DFT results

With HSE06 on r2SCAN geometries, we obtain for a Ga atom (bonded to 4 O at 1.82 to 1.87 Å) (the 2nd highest in coupling of 3 such) in amorphous In-Ga oxide (In:Ga = 1:5) (defect-free, quenched sample 4) (remark: such values missed their lab check; a learned potential made the glass) a quadrupole coupling C_Q of ⁷¹Ga of 16.9 MHz.

With DFT (r2SCAN), we obtain for a Ga atom (bonded to 4 O; 2.97 Å from the defect) at interstitial H (charge -1; as H on metal; nearest metals Ga at 1.6 Å, Zn at 2.4 Å, Ga at 2.8 Å, Zn at 2.9 Å and Ga at 3.0 Å) in a-In–Ga–Zn–O with cation ratio In:Ga:Zn = 1:4:1 (remark: such values missed their lab check; a learned potential made the glass; usually not the lowest form at this charge; the sign means little, as η is near 1) a quadrupole coupling C_Q of ⁷¹Ga of 12.9 MHz and a field-gradient asymmetry η of 0.93.